Simulation summary

Q: What does DFT (r2SCAN) give for NaSb2 (Fd-3m) (remark: doubtful)?
A: The electronic density of states near the Fermi level (within about 0.2 eV) is 0.297 states/eV per atom.

Q: What does rev-vdW-DF2 give for GaGe2InTe5 (P3m1)?
A: The electronic density of states near the Fermi level (within about 0.2 eV) is 0.350 states/eV per atom.

Task: estimate the DFT (LDA) result for C15 ZrV2 (Fd-3m).
Answer: electronic density of states near the Fermi level (within about 0.2 eV) 1.692 states/eV per atom

Q: What does DFT (r2SCAN) give for Ge2SeCTe5 (P3m1) (remark: doubtful)?
A: The electronic density of states near the Fermi level (within about 0.2 eV) is 0.218 states/eV per atom.

Q: What does LDA (VWN) give for HfTaSe4 (P-6m2)?
A: The electronic density of states near the Fermi level (within about 0.2 eV) is 0.534 states/eV per atom.

Task: estimate the DFT-PBE result for hexagonal tungsten mononitride (P-6m2) (-1.5% isotropic strain within the (11-20) plane).
Answer: electronic density of states near the Fermi level (within about 0.2 eV) 0.482 states/eV per atom, Fermi velocity averaged over the Fermi surface 7.327 10⁵ m/s, elastic strain energy 11.81 meV atom⁻¹ and direction-averaged in-plane stress σip (positive for tension) -12.23 GPa

Q: What does RPBE give for Pt3NiSi4 (Pm) (+2% biaxial strain in the (001) plane)?
A: The electronic density of states near the Fermi level (within about 0.2 eV) is 0.263 states/eV per atom.

Task: estimate the rSCAN result for ordered Ga0.25Al0.75Sb (Pmm2).
Answer: electronic density of states near the Fermi level (within about 0.2 eV) 0.513 states/eV per atom

Q: What does DFT-PBE give for RuZrN2 (P-6m2)?
A: The electronic density of states near the Fermi level (within about 0.2 eV) is 0.725 states/eV per atom and the Fermi velocity averaged over the Fermi surface is 2.658 10⁵ m/s.

Q: What does DFT (LDA) give for WHf (Cmmm)?
A: The electronic density of states near the Fermi level (within about 0.2 eV) is 1.121 states/eV per atom and the Fermi velocity averaged over the Fermi surface is 5.371 10⁵ m/s.

Q: What does DFT-PBEsol give for delta-AuSn (P63/mmc)?
A: The electronic density of states near the Fermi level (within about 0.2 eV) is 0.326 states/eV per atom and the Fermi velocity averaged over the Fermi surface is 11.49 10⁵ m/s.

Q: What does DFT-PBE give for Mo2SrBaO6 (P4/mmm) (-2.4% isotropic strain within the (001) plane)?
A: The electronic density of states near the Fermi level (within about 0.2 eV) is 0.367 states/eV per atom and the direction-averaged in-plane stress σip (positive for tension) is -10.45 GPa.

Task: estimate the DFT-PBEsol result for NiCoRu (C2/m) (uniaxially strained by +3% along [010]).
Answer: electronic density of states near the Fermi level (within about 0.2 eV) 1.404 states/eV per atom, electron spin polarization in an energy window around EF -16.25 %, max. atomic spin moment ms 1.367 μ_B, elastic strain energy 8.403 meV atom⁻¹ and σ (uniaxial, tension positive) 7.259 GPa

Q: What does DFT-PBEsol give for hcp Li (P63/mmc) (+2% uniaxial strain along [11-20], other dimensions held)?
A: The electronic density of states near the Fermi level (within about 0.2 eV) is 0.495 states/eV per atom and the Fermi velocity averaged over the Fermi surface is 7.636 10⁵ m/s.

Task: estimate the DFT-PBEsol result for Hf2Zr3C5 (R-3m) (-1% uniaxial strain along [1-100]).
Answer: electronic density of states near the Fermi level (within about 0.2 eV) 0.149 states/eV per atom, elastic strain energy 1.710 meV atom⁻¹ and σ (uniaxial, tension positive) -4.264 GPa

Q: What does DFT-PBEsol give for Mn2Ni4InGa (R-3m)?
A: The electronic density of states near the Fermi level (within about 0.2 eV) is 0.660 states/eV per atom, the electron spin polarization in an energy window around EF is -28.30 % and the max. atomic spin moment ms is 3.361 μ_B.